Simulation summary

- monoclinic Zr4IrPdP2 (Pm): PBEsol average volume per atom 17.7 Å³ per atom